Formula & Symmetry & Theory & net magnetization [μ_B/atom] \\
\hline
TiCr$_2$O$_8$ & C2/m & r2SCAN+U & 0.00 \\
TiMgTe$_2$ & P-3m1 & PBEsol & 0.00 \\
Be$_7$FeMn$_4$ & P-3m1 & r²SCAN & 0.00 \\
Sr$_4$RbSb$_2$I$_3$ & R-3m & r²SCAN & 0.00 \\
Fe$_2$GeS$_4$ & I-42m & r²SCAN & 0.00 \\
MgYbSi & P-62m & r²SCAN & 0.00 \\
RuIO$_6$ & R-3 & r²SCAN & 0.00 \\
L12 TaCo3 & Pm-3m & PBEsol & 0.00 \\
Mn$_2$ZnN$_2$ & P6$_3$/mmc & r²SCAN & 0.00 \\
L11 PtCu & R-3m & r²SCAN & 0.00 \\
MnReGe$_3$ & Pnc2 & r²SCAN & 0.40 \\
Lu$_2$Yb$_2$BaO$_6$ & Cmcm & r²SCAN & 0.00 \\
Rb$_3$SbS$_4$ & I-43m & r²SCAN & 0.00 \\
CsB$_2$F$_7$ & P1 & PBE & 0.00 \\
BaTiFeAs2 & P42/mmc & r²SCAN & 0.40 \\
TiBr & P-3m1 & rev-vdW-DF2 & 0.00 \\